{"compound": "HCl adsorbed on bare Mo(110)", "system": "coverage 0.89 per nm², intact", "method": "r2SCAN+rVV10", "remark": "at best metastable, as a reacted form is lower in r2SCAN+rVV10", "shortest bond from adsorbate Cl to surface Mo [Å]": 2.67, "largest change in Cl-H bond length on adsorption [Å]": 0.017}
{"compound": "dehydrated amorphous SiO2 with strained, exposed Si sites and 1.4 free OH/nm²", "system": "F atom (bonded to Hf; one of 3 alike) of intact adsorbed HfF4, areal coverage of 0.69 per square nanometer", "method": "PBEsol ΔSCF on r2SCAN+rVV10 geometries", "remark": "not checked against measurements; one small patch, and a learned potential made the glass; the surface is metastable, as it has a lower form; partly dissociated, with a bond stretched by over 18%; at best metastable, as a reacted form is lower", "core-level F 1s binding-energy shift (relative to F bonded to Hf in gaseous HfF4) [eV]": -1.75}
{"compound": "layered h-GaN (constrained flat) doped with 8.33 cat.% Zn and with O on 8.33% of the anion sites", "system": "stress-free, Ga44Zn4N44O4 SQS supercell, one configuration", "method": "r2SCAN meta-GGA", "remark": "not checked against measurements", "lattice constant a [Å]": 3.308, "lattice constant c [Å]": 4.745}
{"compound": "OH⁻ + Lu DEA channel of gaseous Lu(OH)", "method": "CCSD(T)//ωB97X-D3(BJ)", "remark": "not checked against measurements; an atom's spin-orbit lowering may be too small", "thermochemical threshold energy at 0 K [eV]": 4.28}
{"compound": "the reaction SiI2OC(CH3)(CHC(CH3)(O))* → SiIOC(CH3)(CHC(CH3)(O))* + I* on Si-terminated IrSi(011) (axes b < a < c)", "method": "optB88-vdW//rev-vdW-DF2", "remark": "the same calculation in rev-vdW-DF2 missed its lab check", "activation barrier from the adsorbed reactant [eV]": 0.17}
{"compound": "wurtzite CoO(0001) with 5.7 bridging OH per nm² (a model of cobalt's native oxide)", "system": "HfCl4 adsorbed on a full inhibitor layer of butanethiol (bound by BuSH + OH* → C4H9S* + H2O; 5.7 per nm²), less one molecule per cell,, 1.40 nm² cell", "method": "transition-state theory on optB88-vdW//r2SCAN+rVV10", "remark": "not checked against measurements; this method nearly closes the oxide's gap; with estimated vibrations", "Arrhenius activation energy of molecular desorption (250 °C) [eV]": 0.79, "log10 of the rate constant of molecular desorption in s⁻¹ (150 °C)": 7.4, "log10 of the rate constant of molecular desorption in s⁻¹ (250 °C)": 9.2, "log10 of the rate constant of molecular desorption in s⁻¹ (350 °C)": 10.4}
{"compound": "fluorinated α-Al2O3(0001), with 15.3 bridging F per nm², after replacing 0.7 O per nm² by 2 F each", "system": "1.37 nm² cell", "method": "r2SCAN+rVV10", "remark": "a rebuilt layer, which a real surface needn't reach", "mean Bader charge before the modification (surface Al bonded to 1 F of the added atoms) [e]": 2.60, "mean Bader charge after the modification (surface Al bonded to 1 F of the added atoms) [e]": 2.61, "mean length of the intact back bonds to F, O before the modification (surface Al bonded to 1 F of the added atoms) [Å]": 1.900, "mean length of the intact back bonds to F, O after the modification (surface Al bonded to 1 F of the added atoms) [Å]": 1.872}
{"compound": "reaction 3 Mo(CO)6(g) + 2 Si2Cl6(g) → Mo3Si(s) + 3 SiCl4(g) + 18 CO(g)", "method": "optB88-vdW//rev-vdW-DF2", "remark": "this method missed its lab check, putting depositions too far uphill", "electronic reaction energy [eV]": 14.05, "reaction free energy with each gas at 1 bar (200 °C) [eV]": 2.26, "reaction free energy with each gas at 1 bar (300 °C) [eV]": 0.03, "reaction free energy with each gas at 1 bar (400 °C) [eV]": -2.17}
{"compound": "ZnTe", "space_group": "F-43m", "system": "Ru on Zn's site", "method": "r2SCAN+rVV10 with HSE06 band edges", "remark": "a charge may not be stable", "highest stable charge [e]": 2}
{"compound": "4H-silicon carbide", "system": "nearest-neighbor H_{i}–Ge_{Si} pair, 4H polytype, charge 0, spin 1/2, on the quasi-cubic site of Si, about Cs symmetry, nucleus: Si with 4 C at 1.87 to 1.89 Å, 3.97 Å from the atom with the most spin, mean of 2 alike", "method": "DD-PBE0 on HSE06 geometries", "remark": "this charge is never the stable one; the isotropic part lacks core polarization", "isotropic ²⁹Si hyperfine coupling a [MHz]": -30.0, "axial ²⁹Si hyperfine coupling b (A∥ = a + 2b) [MHz]": -3.11}
{"compound": "a-InGaZnO4 (low density, 5.53 g/cc)", "system": "O atom (bonded to 2 Ga and 1 Zn at 1.82 to 2.03 Å) (the lower in coupling of 2 such), quenched structure 8, no defects", "method": "LAK on r2SCAN geometries", "remark": "such values missed their lab check; a learned potential made the glass", "quadrupole coupling C_Q of ¹⁷O [MHz]": 4.72}
{"compound": "non-crystalline In–Ga–Zn oxide with [In]:[Ga]:[Zn] = 3:1:2", "system": "O atom (bonded to 3 In and 1 Zn; 3.07 Å from the defect) at an O vacancy holding two H (charge +2; as one H on metal and a hydroxyl; the missing O was bonded to 2 In, 1 Ga and 1 Zn; nearest metals In at 2.0 Å, In at 2.2 Å, Ga at 2.2 Å, Zn at 2.9 Å and Ga at 3.4 Å)", "method": "r2SCAN meta-GGA", "remark": "not checked against measurements; a learned potential made the glass; without the cell's charged background, about 0.2 eV higher per unit of positive charge; with the core hole its sign may differ", "initial-state O 1s binding-energy shift (relative to its element's mean in the defect-free film) [eV]": 0.12, "initial-state O 1s binding-energy shift (relative to the same atom without the defect) [eV]": 0.24}
{"compound": "amorphous Si3N4 with 4.3 NH2 and 4.3 NH per nm², carrying the product of N-H* + Ru(C6H6)(chd) → N-Ru(C6H6)(chd·H)*", "system": "reaction Ru(C6H6)(chd·H)* + H2 → RuH(C6H6)(chd·H)* + H* (with that H on an atom that held the fragment), 1.16 nm² cell, gas at 10 Pa", "method": "transition-state theory on optB88-vdW//r2SCAN+rVV10", "remark": "not checked against measurements; a lower path may exist; its edge-sharing tetrahedra may be unusually reactive; one patch of a glass that a learned potential made; the precursor's own reaction is doubtful; the slab has a lower form; with estimated vibrations", "log10 of the rate constant of the reaction from the adsorbed state in s⁻¹ (250 °C)": 7.2}
{"compound": "amorphous In-Ga-Zn oxide (In:Ga:Zn = 2:1:3)", "system": "O atom (bonded to 2 In and 2 Zn at 1.98 to 2.21 Å) (the higher in coupling of 2 such), defect-free, quenched sample 2", "method": "r2SCAN with semicore states", "remark": "such values missed their lab check; a learned potential made the glass", "quadrupole coupling C_Q of ¹⁷O [MHz]": -1.47}
{"compound": "CH3C(O)NCH(ads) on Ni(111)", "method": "rev-vdW-DF2", "net Bader charge on the adsorbate [e]": -0.65, "work function change on adsorption (one adsorbate per 0.85 nm²) [eV]": -1.21, "highest harmonic wavenumber of the adsorbate [cm-1]": 3069}
{"compound": "non-crystalline In–Ga–Zn oxide with [In]:[Ga]:[Zn] = 2:3:1", "system": "O atom (bonded to 3 Ga; 2.53 Å from the defect) at an O vacancy holding one H (charge -1; as H on metal; the missing O was bonded to 1 In and 2 Ga; nearest metals Ga at 1.6 Å, Ga at 2.2 Å, In at 2.5 Å, Ga at 2.7 Å and Ga at 3.5 Å)", "method": "r2SCAN meta-GGA", "remark": "such values missed their lab check; a learned potential made the glass; it may ionize in a larger cell; metals trap two of the electrons, and in HSE06 such forms are almost never as stable as charge +1", "quadrupole coupling C_Q of ¹⁷O [MHz]": 4.52, "field-gradient asymmetry η": 0.55}
{"compound": "[Ru(C5H8NO4)(OH)(H2O)3]⁺(aq)", "system": "octahedral, doublet, ligand bound by 1 amine N and 1 carboxyl O, protonated at carboxyl O; ligand, in any protonation state: L-glutamate", "method": "ωB97M-V/SMD//B3LYP-D4 with no outer waters", "Wiberg bond order from Ru to the ligand's carboxyl O": 0.48, "Wiberg bond order from Ru to the ligand's amine N": 0.47, "Wiberg bond order from Ru to hydroxide": 0.73, "lowest Wiberg bond order from Ru to water": 0.25, "highest Wiberg bond order from Ru to water": 0.30}
{"compound": "beta-Ga2O3", "space_group": "C2/m", "system": "interstitial C, net spin 1 μB at charge +3 and 0 μB at charge +2, in a metastable form at charge +3", "method": "HSE06 hybrid DFT", "remark": "one charge is never the lowest (negative U); one vibration describes it poorly; such values missed their lab check", "Huang Rhys factor (charge +3, from the geometry of charge +2)": 45, "effective phonon energy (charge +3, along the +3/+2 configuration coordinate) [meV]": 32, "Huang Rhys factor (charge +2, from the geometry of charge +3)": 49, "effective phonon energy (charge +2, along the +3/+2 configuration coordinate) [meV]": 45}
{"compound": "EtOH adsorbed on aminated monoclinic HfO2(001), with 3.8 bridging NH2 and 3.8 bridging OH per nm²", "system": "coverage 0.95 per nm², intact", "method": "r2SCAN+rVV10", "remark": "not checked against measurements; the surface is metastable, as it has a lower form", "adsorption energy (negative if bound) [eV]": -1.10}
{"compound": "the gas-phase dissociative electron attachment e⁻ + AlEt → Al⁻ + C2H5", "method": "r2SCAN-D4//ωB97X-D3(BJ)", "remark": "not checked against measurements", "thermochemical threshold energy at 0 K [eV]": 1.90}
{"compound": "hydroxylated monoclinic ZrO2(-111) facet bearing 4.5 bridging OH groups per square nanometer", "system": "reaction C4H12NSi* + H2O → C4H13NOSi + H* at a full inhibitor layer of bis(dimethylamino)dimethylsilane (bound by SiMe2(NMe2)2 + H* → SiC4H12N* + C2H7N; 2.3 per nm²), slab cell with a surface area of 1.33 nm²", "method": "HSE06-D3(BJ)//r2SCAN+rVV10", "remark": "r2SCAN+rVV10 missed its lab check on layers' densities and losses; a higher saddle may lie on the way", "activation barrier (from the adsorbed state) [eV]": 1.47, "transition-state energy (relative to the separated reactants) [eV]": 0.52}
{"compound": "Co migration along the Σ9 (221)[1-10] symmetrical tilt grain boundary in fcc Cu", "method": "r2SCAN meta-GGA", "remark": "this method missed its lab check", "migration barrier of the pair of substitutional Co and a vacancy on Cu sites (along [1-10]) [eV]": 0.39, "migration barrier of the pair of substitutional Co and a vacancy on Cu sites (along [11-4]) [eV]": 0.39, "migration barrier of the Co interstitial or interstitialcy (along [1-10]) [eV]": 0.51, "migration barrier of the Co interstitial or interstitialcy (along [11-4]) [eV]": 0.59}
{"compound": "transition state of the gas-phase protolysis WH2Cp2 + HI → WHCp2I + H2", "system": "singlet pathway", "method": "ωB97X-D3(BJ)", "W-H distance (breaking bond) [Å]": 2.40, "W-H Mayer bond order (breaking bond)": 0.17, "H-I distance (breaking bond) [Å]": 2.60, "H-I Mayer bond order (breaking bond)": 0.02, "W-I distance (forming bond) [Å]": 3.53, "W-I Mayer bond order (forming bond)": 0.48}
{"compound": "gas-phase reaction IrCl4 → IrCl3 + Cl", "method": "a collision-limit estimate on ωB97M-V//PBE0-D3(BJ)", "remark": "not checked against measurements; a ground state's spin is unsure", "log10 of an upper bound on the high-pressure rate constant in s⁻¹ (200 °C)": -6.3, "log10 of an upper bound on the high-pressure rate constant in s⁻¹ (300 °C)": -2.2, "log10 of an upper bound on the high-pressure rate constant in s⁻¹ (400 °C)": 0.6}
{"compound": "wurtzite GaN", "space_group": "P63mc", "system": "vacancy of Ga next to interstitial H, net spin 1 μB at charge -1 and 0 μB at charge -2", "method": "DD-r2SCAN", "transition level above valence band (-1/-2) [eV]": 2.03, "transition level below conduction band (-1/-2) [eV]": 1.66}
{"compound": "gas-phase dissociative electron attachment e⁻ + HfCp2Br2 → HfCpBr2 + Cp⁻", "method": "ωB97M-V//ωB97X-D3(BJ)", "remark": "not checked against measurements", "thermochemical threshold energy at 0 K [eV]": 2.24}
{"compound": "O substituting for one Si atom in the outermost atomic layer of Si-terminated ZrSi2(021)", "system": "axes c < a < b, O relaxes off the site", "method": "BEEF-vdW on rescaled rev-vdW-DF2 geometries", "remark": "the same calculation in rev-vdW-DF2 missed its lab check on pure metals", "substitution energy (O taken from gaseous H2O minus H2, Si returned to solid Si) [eV]": -0.99, "segregation energy (from the like site 5.6 Å deep, negative if this site is favored) [eV]": -2.37}
{"compound": "ZrAu3", "space_group": "Pmmn", "system": "(011) top surface, current along [100], single crystal with fully diffuse surfaces, with the a axis shorter than b", "method": "r2SCAN + a Boltzmann size-effect model", "remark": "not checked against measurements; its bulk resistivity comes from a calculation that missed its lab check", "thin-film resistivity at 295 K (5 nm thick) [μΩ cm]": 51.7, "thin-film resistivity at 295 K (10 nm thick) [μΩ cm]": 41.4, "thin-film resistivity at 295 K (20 nm thick) [μΩ cm]": 36.5}
{"compound": "attack of an F⁻ ion on Ge(GeH3)2F–H (a cluster mimicking germanium) with Ge–H bond cleavage under aqueous conditions", "system": "microsolvated by 3 extra waters, 1 mol/L etchant, associative route", "method": "PBE0-D3(BJ)/SMD//B3LYP-D4", "remark": "this method missed its lab check", "Gibbs energy of the reactant complex relative to the separated reactants (25 °C) [kJ/mol]": 34.9, "Gibbs energy of the intermediate relative to the separated reactants (adduct, 25 °C) [kJ/mol]": 26.4, "Gibbs energy of the second transition state relative to the separated reactants (Ge-H breaks and H transfer, 25 °C) [kJ/mol]": 150.8}
{"compound": "non-crystalline In–Ga–Zn oxide with [In]:[Ga]:[Zn] = 2:2:1", "system": "O atom (bonded to 3 In and 1 Ga; 3.91 Å from the defect) at interstitial H (charge +1; as a hydroxyl; nearest metals Ga at 2.4 Å, In at 2.6 Å, In at 2.7 Å, In at 3.0 Å and Ga at 3.3 Å)", "method": "HSE06 on r2SCAN geometries", "remark": "such values missed their lab check; a learned potential made the glass; includes a lasting rearrangement of the glass", "quadrupole coupling C_Q of ¹⁷O [MHz]": 2.15}
{"compound": "the gas-phase dissociative ionization e⁻ + Sc(MeCp) → Sc + MeCp⁺ + 2 e⁻", "method": "CCSD(T)//ωB97X-D3(BJ)", "remark": "not checked against measurements; a ground state's spin is unsure", "thermochemical threshold energy at 0 K [eV]": 11.62}
{"compound": "bare W(110) versus amorphous Si3N4 with 4.3 NH2 and 4.3 NH per nm²", "system": "initial uptake of tetrakis(ethylmethylamido)hafnium after the inhibitor butanal (100 Pa; a full layer wherever it stays), precursor at 10 Pa", "method": "transition-state theory on rev-vdW-DF2//r2SCAN+rVV10 (no better than guessing on published processes)", "remark": "this method missed its lab check on sticking probabilities; first steps on ideal surfaces, not a film's selectivity; one patch of a glass that a learned potential made; the slab has a lower form; this approach missed its lab check on selectivity; uptake on W(110) may be too high", "log10 of the uptake rate on W(110) over that on Si3N4 (150 °C)": -25.7, "log10 of the uptake rate on W(110) over that on Si3N4 (250 °C)": -21.2, "log10 of the uptake rate on W(110) over that on Si3N4 (350 °C)": -18.2}